DFT results

r²SCAN gives CuGaSi2As4 [Pmn21] a volume of 21.0 Å³/atom.